DFT results

| formula | space group | theory | bandgap (r2SCAN, SOC not included) [eV] |
|---|---|---|---|
| GaMoO₄F | P4/nmm, No. 129 | r2SCAN | 3.42 |